Calculated properties

Task: estimate the DFT-HSE06 result for LaNiCuGa in R3m (remark: without LO-TO splitting).
Answer: highest zone-center phonon frequency 217 cm⁻¹

Q: What does LAK give for 1T-PtSe2 in P-3m1 (+0.5% uniaxial strain along [11-20])?
A: The density of states within about 0.2 eV of the Fermi level is 0.092 states/eV per atom.

Q: What does DFT-PBEsol give for Cd2ZnMgTe3Se in #8?
A: The volume is 30.6 Å³ per atom.

Q: What does DFT-PBEsol give for ZnNiAs in #216?
A: The volume is 14.6 Å³ per atom.

Q: What does DFT-PBEsol give for PbTi2SnO6 in Amm2 (+3.6% biaxial strain in the (001) plane) (remark: doubtful)?
A: The mean electronic relative permittivity is 7.379 and the long-wavelength refractive index (mean over directions) is 2.716.

Q: What does rVV10 give for titanium diselenide (TiSe2) in #186 (+1.6% biaxial (0001) strain at constant perpendicular cell length)?
A: The density of states within about 0.2 eV of the Fermi level is 0.363 states/eV per atom, the energy relative to the unstrained cell is 4.785 meV/atom and the mean in-plane stress, positive in tension is 2.058 GPa.

Task: estimate the vdW-DF result for AlIn5P5As in #156.
Answer: calculated smallest direct gap 0.599 eV

Q: What does DFT-PBEsol give for PZT 50/50 (Pb2ZrTiO6) in #8 (-4.5% biaxial (010) strain at constant perpendicular cell length) (remark: without LO-TO splitting)?
A: The highest zone-center phonon frequency is 850 cm⁻¹.

Q: What does DFT-HSE06 give for GaRh3CaGe in #187 (remark: without LO-TO splitting)?
A: The highest zone-center phonon frequency is 292 cm⁻¹.

Task: estimate the HISS result for CSi3 in P3m1.
Answer: volume 14.5 Å³ per atom

Task: estimate the BEEF-vdW result for Pb3GeS4 in #166 (remark: doubtful).
Answer: mean electron effective mass 0.17 electron masses

Q: What does DFT-PBEsol give for SnCuZr4C2 in #187 (remark: without LO-TO splitting)?
A: The highest zone-center phonon frequency is 555 cm⁻¹.